Calculated properties

| Compound | System | Functional | Remark | Core-level Al 2p3/2 binding-energy shift (relative to the substrate's own line) [eV] | Initial-state part of the Al 2p3/2 shift (relative to the substrate's own line) [eV] | Final-state (screening) part of the Al 2p3/2 shift (relative to the substrate's own line) [eV] |
|---|---|---|---|---|---|---|
| hydroxylated α-Al2O3(0001), with 15.3 bridging OH per nm² | Al atom (in C2H6AlO; bonded to O and C, and to 2 O of the surface) of the adsorbed product of the step O-AlEt2* + H2O → O-AlEt(OH)* + C2H6 (earlier: AlEt3 monomer binds at O-H and loses Et as C2H6), coverage 0.73 per nm² | r²SCAN ΔSCF on r²SCAN+rVV10 geometries | its lab check passed, but had no case like this; the product may have lower forms | 0.01 | -0.35 | 0.36 |